{"compound": "Hf₃Te₂", "space_group": "No. 139", "system": "Te 3d core level, reference: NiTe2, in space group 164", "method": "r²SCAN", "BE relative to E_F [eV]": 572.87, "core-level shift [eV]": 0.25, "core-level shift excluding final-state screening [eV]": -0.41, "core-level shift due to final-state effects [eV]": 0.66}
{"compound": "Heusler SnNi₂Sc", "system": "Ni 2p core level, reference: NiAl, in space group 221", "method": "r²SCAN", "BE relative to E_F [eV]": 852.28, "core-level shift [eV]": -0.52, "core-level shift excluding final-state screening [eV]": -0.37, "core-level shift due to final-state effects [eV]": -0.15}
{"compound": "CrAuTe₄", "space_group": "No. 10", "system": "Au 4f core level, reference: gold, in space group 225", "method": "r²SCAN", "BE relative to E_F [eV]": 84.83, "core-level shift [eV]": 0.83, "core-level shift excluding final-state screening [eV]": 0.95, "core-level shift due to final-state effects [eV]": -0.12}
{"compound": "anti-CdI2-type Ti2O", "space_group": "P-3m1", "system": "O 1s core level, reference: IrO2, in space group 136", "method": "r²SCAN", "BE relative to E_F [eV]": 531.99, "core-level shift [eV]": 1.99, "core-level shift excluding final-state screening [eV]": 1.42, "core-level shift due to final-state effects [eV]": 0.57}